Relaxed structures from a DFT study of the aqueous equilibrium [Hf(OH)4(H2O)2] + C4H6O5 ⇌ [Hf(C4H3O5)(OH)(H2O)3] + 2 H2O; ligand, in any protonation state: L-malate

They can include metastable forms and fragments. Learned potentials proposed many of the starting structures.

A dissolved species (4 C, 10 H, 1 Hf and 9 O atoms, singlet), relaxed in B3LYP-D4 in a continuum of water:
24
pbc="F F F"
Hf 0.698 -0.799 -0.683
O 0.6 0.253 1.405
C -0.708 0.153 1.99
C -1.675 1.177 1.39
C -1.849 1.158 -0.127
O -1.028 0.449 -0.834
O -2.752 1.832 -0.635
C -1.145 -1.293 1.731
O -0.528 -1.879 0.76
O -2.036 -1.804 2.41
H -0.638 0.312 3.075
H -1.326 2.188 1.659
H -2.665 1.059 1.855
O 1.105 -0.323 -2.88
O 2.521 -1.379 -0.095
O 1.74 1.297 -0.804
O 0.268 -2.47 -1.748
H 0.935 1.165 1.435
H 1.046 0.58 -3.232
H 0.658 -0.91 -3.513
H 3.077 -0.903 0.537
H 1.222 2.018 -1.198
H 2.613 1.329 -1.229
H -0.133 -3.208 -1.269

A dissolved species (4 C, 10 H, 1 Hf and 9 O atoms, singlet), relaxed in B3LYP-D4 in a continuum of water:
24
pbc="F F F"
Hf 0.003 -0.423 -0.759
O 0.395 -0.786 1.21
C 0.144 0.301 2.067
C 1.327 1.283 2.064
C 1.74 1.821 0.698
O 2.516 2.782 0.633
O 1.284 1.237 -0.369
C -1.145 1.015 1.615
O -1.46 0.793 0.38
O -1.783 1.749 2.378
H -0.008 -0.047 3.103
H 2.209 0.764 2.475
H 1.128 2.139 2.726
O -1.941 -1.539 -1.093
O -0.997 1.027 -2.219
O 1.034 -0.739 -2.486
O 0.593 -2.614 -0.589
H -1.953 -2.293 -1.707
H -2.74 -1.017 -1.277
H -1.055 0.777 -3.155
H -1.844 1.434 -1.976
H 1.772 -1.36 -2.552
H 0.289 -3.105 0.191
H 0.492 -3.201 -1.357

A dissolved species (4 C, 8 H, 1 Hf and 8 O atoms, singlet), relaxed in B3LYP-D4 in a continuum of water:
21
pbc="F F F"
Hf -1.387 -0.42 -0.136
O 0.259 1.193 0.264
C 1.545 0.7 -0.16
C 2.147 -0.251 0.878
C 1.303 -1.452 1.301
O 0.058 -1.501 0.925
O 1.811 -2.327 2.003
C 1.303 0.011 -1.51
O 0.088 -0.387 -1.708
O 2.234 -0.155 -2.295
H 2.228 1.546 -0.315
H 2.36 0.323 1.796
H 3.117 -0.622 0.515
O -2.349 0.397 1.378
O -2.503 -1.944 -0.718
O -2.316 1.101 -1.496
H 0.318 1.611 1.141
H -2.259 1.19 1.92
H -3.346 -2.311 -0.424
H -1.805 1.45 -2.246
H -2.806 1.847 -1.112

A dissolved species (4 C, 10 H, 1 Hf and 9 O atoms, singlet), relaxed in B3LYP-D4 in a continuum of water:
24
pbc="F F F"
Hf 0.037 0.784 2.034
O -1.073 -0.102 0.19
C -0.61 -1.324 -0.402
C -0.659 -1.284 -1.922
C 0.291 -0.319 -2.583
O 1.09 0.407 -2.01
O 0.186 -0.343 -3.907
C 0.78 -1.613 0.181
O 1.127 -0.872 1.177
O 1.458 -2.529 -0.286
H -1.259 -2.148 -0.066
H -1.68 -1.042 -2.256
H -0.443 -2.287 -2.322
O -1.379 2.195 1.927
O 1.382 1.61 3.276
O -0.865 -0.414 3.371
O 1.209 1.785 0.321
H -2.076 2.292 1.264
H -0.533 -1.278 3.652
H 2.092 2.203 2.994
H 1.161 1.287 -0.532
H 0.818 0.287 -4.305
H 0.98 2.706 0.117
H -2.033 0 0.087

A dissolved species with 12 outer waters (4 C, 34 H, 1 Hf and 21 O atoms, singlet), relaxed in B3LYP-D4 in a continuum of water:
60
pbc="F F F"
Hf -0.786 -0.369 -0.064
O -0.914 0.281 2.106
C -2.138 0.932 2.438
C -2.111 2.403 2.014
C -1.699 2.665 0.57
O -1.511 1.659 -0.215
O -1.537 3.839 0.196
C -3.233 0.128 1.729
O -2.806 -0.645 0.789
O -4.416 0.253 2.056
H -2.311 0.872 3.523
H -1.405 2.951 2.657
H -3.099 2.861 2.176
O 0.197 -0.052 -2.047
O 0.312 -1.879 0.677
O 1.105 0.821 0.269
O -1.771 -1.628 -1.403
H -0.122 0.626 2.637
H 0.93 0.578 -2.093
H -0.075 -0.288 -2.983
H 0.966 -1.756 1.394
H 1.166 1.791 0.09
H 2.02 0.44 0.224
H -2.492 -2.115 -0.977
O 3.58 -1.918 -1.888
H 2.803 -2.512 -1.689
H 3.326 -1.43 -2.687
O -0.511 -0.674 -4.517
H -1.492 -0.602 -4.409
H -0.26 -0.019 -5.186
O 3.544 -0.287 0.239
H 4.315 0.298 0.231
H 3.62 -0.872 -0.567
O 1.135 0.97 3.512
H 1.551 1.801 3.168
H 1.718 0.217 3.251
O 1.494 -3.478 -1.209
H 0.847 -3.476 -1.951
H 1.058 -2.926 -0.51
O 1.255 3.516 -0.067
H 1.752 3.901 -0.804
H 0.33 3.832 -0.16
O -0.516 -3.238 -3.151
H -0.994 -2.672 -2.484
H -0.229 -2.587 -3.815
O 2.409 -1.251 2.525
H 2.974 -0.977 1.764
H 2.933 -1.885 3.037
O -3.063 -0.778 -3.619
H -3.649 -0.022 -3.472
H -2.652 -0.991 -2.737
O -0.403 1.009 5.812
H 0.208 0.996 5.041
H 0.176 1.076 6.586
O 2.099 3.341 2.587
H 3.062 3.444 2.621
H 1.862 3.463 1.64
O -3.077 -3.489 -4.489
H -2.194 -3.599 -4.081
H -3.283 -2.554 -4.288

A dissolved species with 12 outer waters (4 C, 34 H, 1 Hf and 21 O atoms, singlet), relaxed in B3LYP-D4 in a continuum of water:
60
pbc="F F F"
Hf -0.176 -0.622 0.087
O -0.581 0.667 1.895
C -1.873 0.492 2.464
C -2.925 1.294 1.694
C -2.981 1.043 0.191
O -2.091 0.295 -0.359
O -3.889 1.589 -0.462
C -2.138 -1.013 2.404
O -1.418 -1.651 1.551
O -3.001 -1.542 3.118
H -1.869 0.81 3.516
H -2.72 2.368 1.833
H -3.926 1.111 2.112
O -0.045 -0.56 -2.168
O 1.707 -0.682 0.923
O 0.581 1.456 -0.507
O 0.017 -2.588 -0.476
H -0.143 1.564 2.131
H -0.319 0.29 -2.608
H -0.436 -1.333 -2.655
H 2.121 -1.558 0.934
H 0.146 1.836 -1.306
H 1.549 1.45 -0.697
H -0.215 -3.294 0.17
O -0.942 -2.966 -2.94
H -0.603 -3.047 -2.007
H -0.299 -3.441 -3.488
O 3.604 3.576 -0.337
H 3.885 3.969 -1.177
H 3.518 2.61 -0.521
O -2.903 -4.283 2.694
H -2.903 -4.71 3.564
H -2.967 -3.315 2.881
O -0.568 -4.692 1.263
H -0.691 -5.523 0.779
H -1.404 -4.568 1.776
O 2.777 1.008 2.782
H 2.408 0.367 2.12
H 3.624 1.294 2.408
O -3.325 2.099 -3.064
H -3.674 1.393 -3.629
H -3.582 1.842 -2.139
O -0.653 1.916 -2.901
H -0.236 2.351 -3.66
H -1.639 2.026 -3.01
O 0.682 2.761 2.609
H 1.531 2.265 2.717
H 0.848 3.411 1.881
O 3.279 0.875 -0.728
H 3.22 0.327 -1.549
H 2.905 0.281 -0.036
O 2.753 -0.87 -2.796
H 1.796 -0.675 -2.734
H 2.82 -1.723 -2.303
O 2.569 -3.158 -1.24
H 1.629 -2.988 -0.964
H 2.544 -4 -1.719
O 1.197 4.523 0.572
H 1.355 5.422 0.897
H 2.071 4.221 0.216

A dissolved species with 12 outer waters (4 C, 34 H, 1 Hf and 21 O atoms, singlet), relaxed in B3LYP-D4 in a continuum of water:
60
pbc="F F F"
Hf 0.299 -0.32 -0.414
O 0.755 -0.654 1.58
C 0.315 0.322 2.49
C 1.276 1.524 2.524
C 1.445 2.227 1.185
O 1.858 3.4 1.146
O 1.167 1.573 0.11
C -1.079 0.799 2.063
O -1.375 0.538 0.845
O -1.818 1.44 2.836
H 0.245 -0.094 3.508
H 2.273 1.16 2.826
H 0.959 2.261 3.274
O -1.306 -1.746 -0.928
O -0.976 0.899 -1.756
O 1.559 -0.159 -2.072
O 1.392 -2.259 -0.404
H -1.306 -2.652 -0.492
H -2.227 -1.382 -0.838
H -0.792 0.972 -2.73
H -1.233 1.829 -1.457
H 2.413 -0.611 -2.006
H 1.236 -2.834 0.385
H 1.367 -2.838 -1.223
O 1.054 4.322 -1.398
H 1.417 4.044 -0.527
H 1.368 3.628 -2.022
O 0.652 -3.29 2
H 1.309 -3.658 2.635
H 0.664 -2.303 2.091
O 1.822 2.276 -3.178
H 1.817 1.381 -2.734
H 2.684 2.353 -3.612
O -1.026 2.06 5.411
H -1.839 2.023 5.936
H -1.308 1.82 4.497
O 2.491 -4.329 3.784
H 2.256 -5.222 4.083
H 3.371 -4.431 3.388
O -0.465 1.32 -4.394
H -0.206 0.43 -4.691
H 0.388 1.758 -4.168
O -3.628 -0.508 -0.323
H -4.005 0.04 -1.028
H -3.021 0.087 0.169
O 1.34 -3.714 -2.625
H 0.688 -4.431 -2.582
H 0.959 -3.055 -3.256
O 0.346 -1.566 -4.062
H 0.765 -1.013 -3.35
H -0.585 -1.634 -3.8
O -1.347 -4.073 0.323
H -1.03 -4.807 -0.225
H -0.64 -3.929 0.999
O -1.547 3.372 -1.127
H -1.883 3.501 -0.208
H -0.653 3.792 -1.164
O -2.617 3.702 1.416
H -2.455 2.888 1.944
H -3.581 3.769 1.347

A dissolved species with 12 outer waters (4 C, 34 H, 1 Hf and 21 O atoms, singlet), relaxed in B3LYP-D4 in a continuum of water:
60
pbc="F F F"
Hf 0.05 0.224 -0.071
O 0.828 -0.071 1.806
C 0.658 0.981 2.728
C 1.755 2.035 2.536
C 1.915 2.584 1.122
O 2.654 3.56 0.941
O 1.288 2.012 0.138
C -0.736 1.589 2.504
O -1.183 1.43 1.312
O -1.356 2.187 3.399
H 0.712 0.602 3.761
H 2.722 1.58 2.806
H 1.608 2.887 3.217
O -1.935 -0.862 0.056
O -1.256 1.536 -1.343
O 1.033 -0.014 -1.864
O 0.571 -1.971 -0.028
H -2.008 -1.62 -0.582
H -2.726 -0.266 -0.05
H -1.277 1.465 -2.344
H -2.191 1.583 -1.035
H 1.875 -0.529 -1.85
H 0.442 -2.48 0.82
H 0.061 -2.476 -0.701
O -1.468 -2.836 -1.688
H -1.207 -2.396 -2.538
H -1.896 -3.674 -1.917
O 0.948 3.982 -1.85
H -0.01 4.118 -1.904
H 1.059 3.307 -1.141
O 3.415 -1.431 -1.904
H 3.258 -2.266 -2.369
H 3.711 -1.697 -0.997
O 2.538 -1.94 2.652
H 1.91 -2.687 2.648
H 1.96 -1.191 2.343
O -3.959 2.342 2.267
H -3.075 2.318 2.705
H -4.564 1.919 2.896
O 4.314 -2.081 0.597
H 4.73 -2.956 0.625
H 3.66 -2.079 1.346
O -1.997 -1.796 2.738
H -2.855 -2.211 2.913
H -2.061 -1.452 1.821
O -0.51 -1.286 -3.669
H 0.12 -0.847 -3.027
H 0.046 -1.685 -4.355
O -3.732 1.114 -0.182
H -3.869 1.549 0.7
H -4.599 1.079 -0.613
O 0.137 -3.399 2.215
H -0.141 -4.306 2.019
H -0.681 -2.922 2.51
O 1.419 1.956 -3.725
H 1.327 2.768 -3.178
H 1.351 1.23 -3.052
O -1.269 1.383 -4
H -0.335 1.696 -4.083
H -1.176 0.409 -4.08

A dissolved species with 12 outer waters (4 C, 36 H, 1 Hf and 22 O atoms, singlet), relaxed in B3LYP-D4 in a continuum of water:
63
pbc="F F F"
Hf -0.126 -0.597 -0.295
O -0.606 0.281 1.848
C -1.989 0.26 2.183
C -2.741 1.44 1.553
C -2.588 1.547 0.046
O -1.707 0.822 -0.533
O -3.302 2.336 -0.605
C -2.528 -1.083 1.683
O -1.827 -1.63 0.754
O -3.571 -1.553 2.149
H -2.112 0.3 3.275
H -2.368 2.381 1.988
H -3.811 1.385 1.801
O 0.101 0.66 -2.324
O 0.949 -1.834 1.008
O 1.404 0.99 0.192
O -0.776 -1.949 -1.692
H -0.169 1.129 2.187
H -0.764 0.965 -2.721
H 0.58 0.171 -3.011
H 0.536 -1.85 1.884
H 1.603 1.755 -0.397
H 2.236 0.651 0.604
H -1.116 -2.792 -1.346
O 1.835 -1.148 -1.488
H 2.619 -0.641 -1.225
H 2.143 -2.092 -1.501
O -5.118 3.943 0.706
H -4.473 3.365 0.233
H -5.629 4.369 0.003
O 4.922 -1.978 -0.232
H 5.328 -1.493 -0.966
H 4.281 -2.59 -0.657
O 1.069 -4.418 0.419
H 1.035 -3.453 0.694
H 1.369 -4.905 1.201
O 3.098 1.663 3.178
H 3.772 2.309 2.918
H 3.249 0.888 2.589
O -2.904 -1.176 -3.178
H -2.854 -1.664 -4.013
H -2.11 -1.473 -2.653
O 1.35 3.014 -1.574
H 2.079 3.361 -2.109
H 0.916 2.312 -2.108
O 0.464 2.461 2.798
H 1.424 2.258 2.897
H 0.385 3.09 2.042
O 2.921 -3.607 -1.363
H 3.008 -4.16 -2.154
H 2.303 -4.081 -0.75
O -2.285 1.491 -3.326
H -2.617 0.559 -3.348
H -2.659 1.857 -2.5
O -1.728 -4.291 -0.071
H -0.784 -4.467 0.128
H -1.903 -3.43 0.365
O 3.268 -0.512 1.455
H 3.941 -0.937 0.873
H 2.471 -1.101 1.377
O -0.043 4.071 0.615
H 0.096 5.027 0.684
H 0.45 3.796 -0.188

A dissolved species with 12 outer waters (4 C, 36 H, 1 Hf and 22 O atoms, singlet), relaxed in B3LYP-D4 in a continuum of water:
63
pbc="F F F"
Hf -0.093 0.117 -0.021
O 0.064 1.539 1.825
C -1.028 1.436 2.735
C -2.159 2.346 2.259
C -2.564 2.102 0.815
O -1.995 1.142 0.181
O -3.427 2.828 0.285
C -1.459 -0.031 2.817
O -1.018 -0.788 1.868
O -2.185 -0.419 3.737
H -0.703 1.751 3.737
H -1.851 3.398 2.355
H -3.048 2.215 2.895
O -0.776 0.863 -2.124
O 1.615 -0.679 0.793
O 1.179 1.945 -0.537
O -0.965 -1.621 -0.724
H 0.936 1.506 2.336
H -1.615 1.388 -2.149
H -0.124 1.41 -2.612
H 1.681 -0.866 1.746
H 1.221 2.284 -1.468
H 2.104 1.878 -0.198
H -1.716 -2.014 -0.24
O 1.368 -0.621 -1.806
H 2.007 -1.204 -1.363
H 0.864 -1.2 -2.436
O 2.288 1.449 3.194
H 2.931 1.483 2.455
H 2.277 0.499 3.455
O 1.091 2.737 -3.089
H 0.357 3.202 -3.559
H 1.58 2.157 -3.712
O -2.962 2.507 -2.397
H -3.237 2.655 -1.454
H -3.734 2.122 -2.84
O 0.787 -3.73 -0.592
H 0.164 -2.958 -0.62
H 0.585 -4.242 -1.389
O -0.357 -2.154 -3.26
H -0.805 -2.016 -2.383
H -0.835 -1.586 -3.883
O 0.698 -5.08 1.754
H 0.694 -4.64 0.865
H -0.023 -5.726 1.721
O 2.167 -1.276 3.648
H 2.992 -1.784 3.646
H 1.435 -1.949 3.613
O 0.065 -2.946 3.364
H -0.39 -2.322 2.764
H 0.286 -3.728 2.802
O 2.636 0.676 -4.046
H 2.379 0.127 -4.803
H 2.274 0.206 -3.265
O -1.176 3.996 -3.951
H -1.856 3.515 -3.424
H -1.462 3.906 -4.873
O 3.492 1.197 0.671
H 4.326 0.986 0.226
H 2.938 0.365 0.66
O -2.932 -2.686 1.081
H -2.657 -3.579 1.338
H -2.333 -2.09 1.577
